First-principles data

The (100) facet of MgRb2Cl2Br2 (#139) (12.5 Å slab) was studied in optPBE-vdW, where its theoretical smallest direct gap equals 3.612 eV.

Within HSE06+D3(BJ), Bi substituting for S in Zr5S2Se8 (P-1) (1 in 4) (remark: doubtful: it includes the strain energy of another functional's geometry) is found to have a substitution energy of 3.47 eV.

Within DFT (PBEsol), NiRh3Pd (#8) is found to have a density of states within about 0.4 eV of the Fermi level of 1.608 states/eV per atom and an energy of mixing from Rh4Ni and Pd4Ni in the I4/m structure of 41.09 meV/atom.

The (11-20) facet of ordered ScTe0.5Se0.5 (#166) (13.8 Å slab) was studied in r2SCAN+D3(BJ) (remark: doubtful: it includes the strain energy of another functional's geometry), where its surface energy equals 1.03 J/m².

The (100) facet of Al2Pd8Sb (#12) (6.6 Å slab) was studied in HSE06 hybrid DFT, where its density of states within about 0.2 eV of the Fermi level equals 0.306 states/eV per atom.

The (11-20) surface of LaSnSbO6 (P312) (5.3 Å film) was studied in HSE06 hybrid DFT, where its electron affinity equals 4.08 eV.

InPt4 (#74) was studied in rev-vdW-DF2 (remark: doubtful: it includes the strain energy of another functional's geometry), where its energy of formation equals -0.20 eV per atom.

Sn8Pd5Ni (#1) was studied in r2SCAN meta-GGA, where its energy of formation equals -0.38 eV per atom.

A nanosheet of Zr3Hf2Se4Te6 (#8) (1-layer-thick film) was studied in r2SCAN+D3(BJ), where its cleavage energy equals 0.33 J/m².

Within DFT-LDA, La at the Pu position (La_Pu) in PuH2 (plutonium(II) hydride) (#225) (1 out of 8) (remark: not the ground state) is found to have a density of states within about 0.4 eV of the Fermi level of 1.671 states/eV per atom, a spin polarisation near the Fermi level of 82.98 %, a net spin moment of the cell of 37.21 μB and a largest spin moment on one atom of 4.272 μB.

The (100) facet of KP (potassium monophosphide) (#19) (15.0 Å slab) was studied in PET-OMAD-S (machine-learned potential), where its surface energy equals 0.41 J/m².

InMnCsCl6 (#149) was studied in HSE06 hybrid DFT, where its energy of formation equals -1.61 eV per atom.